Simulation summary

Crystal & System & Theory & Remark & Result \\
\hline
top-layer HfSSe (Se-Hf-S from the bottom) over bottom-layer GaSe, AbbA CbA stacking & stacking listed bottom to top, anions in uppercase, layers strained to a common in-plane lattice constant & optB86b-vdW & not checked against measurements; sensitive to the choice of valence shells & energy relative to AbbA BaC stacking -14.20 meV per unit cell; interlayer spacing between the facing atomic planes 3.105 Å \\
a bilayer of SnSSe (Se-Sn-S from the bottom) on GaSe in AbbA AcB stacking & sites lettered from the bottom, anions in capitals, strained to a common lattice & HSE06-D3(BJ) on r2SCAN+rVV10 geometries & not checked against measurements; sensitive to the layer spacing, which this method didn't relax & energy relative to AbbA BaC stacking 110.52 meV per unit cell \\